Simulation summary

Calculations on PbCu$_{16}$In$_{8}$B$_{7}$Se$_{31}$Cl (No. 1) with r²SCANh yield a calculated bandgap of 1.45 eV. Calculations on PtGe2O6 (Pbcn) with DFT-HSE06 yield a calculated bandgap of 3.22 eV. With r²SCAN+rVV10, we obtain for Ba$_{3}$ScBi$_{3}$ (No. 64) a calculated bandgap of 0.94 eV. Calculations on La$_{3}$GdW$_{6}$O$_{23}$F (No. 1) with DFT-r2SCAN yield a calculated bandgap of 0.77 eV. With HSE06+D3, we obtain for Cd$_{2}$TiS$_{4}$ (No. 121) a calculated bandgap of 2.51 eV. Calculations on K$_{2}$NbSe$_{2}$ (No. 160) with r²SCAN+rVV10 yield a calculated bandgap of 0.00 eV. With DFT-HSE06, we obtain for Ba$_{8}$Zr$_{3}$TiSe$_{2}$S$_{14}$ (No. 12) a calculated bandgap of 1.09 eV. Calculations on MoIn$_{26}$SnP$_{26}$ (No. 216) with DFT-HSE06 yield a calculated bandgap of 0.45 eV. With DFT-HSE06, we obtain for Y$_{10}$O$_{9}$(O$_{2}$)$_{6}$ (No. 1) a calculated bandgap of 5.53 eV. Calculations on ordered PtBr$_{0.5}$Cl$_{1.5}$ (No. 36) with DFT-HSE06 yield a calculated bandgap of 2.97 eV. With DFT-HSE06, we obtain for Sr15Ti16SnO48 (R3) a calculated bandgap of 2.89 eV. Calculations on Mg$_{2}$Sn$_{3}$O$_{8}$ (No. 186) with DFT-HSE06 yield a calculated bandgap of 4.03 eV. With B3LYP, we obtain for Au17InAl18S36 (Amm2) a calculated bandgap of 1.72 eV. With DFT-r2SCAN, we obtain for Mn15FeV4N20 (P-4) a calculated bandgap of 0.00 eV. Calculations on CsPt$_{2}$Te$_{3}$ (No. 166) with r²SCAN+rVV10 yield a calculated bandgap of 0.76 eV. Calculations on Ca$_{2}$LaAgAsBr$_{5}$ (No. 164) with DFT-HSE06 yield a calculated bandgap of 2.08 eV. Calculations on MnW$_{6}$O$_{12}$ (No. 148) with DFT-HSE06 yield a calculated bandgap of 1.88 eV. Calculations on Ga$_{2}$AlSe$_{2}$S$_{2}$ (No. 58) with r²SCAN+rVV10 yield a calculated bandgap of 1.86 eV. With r²SCAN+U, we obtain for SrFeO$_{4}$ (No. 14) a calculated bandgap of 1.75 eV. Calculations on HgCdSi2As4 (Pc) with DFT-HSE06 yield a calculated bandgap of 0.88 eV. Calculations on HgCdZn(SH)S$_{2}$Cl (No. 156) with HSE06+D3 yield a calculated bandgap of 1.88 eV. With HSE06+D3, we obtain for Li$_{2}$CdSnS$_{4}$ (No. 31) a calculated bandgap of 3.20 eV. As measured, it has a band gap of 3.26 eV (orthorhombic). With DFT-r2SCAN, we obtain for Ac2InO2 (I4/mmm) a calculated bandgap of 0.26 eV. Calculations on Hg(NO$_{3}$)$_{2}$ (No. 205) with DFT-HSE06 yield a calculated bandgap of 3.83 eV.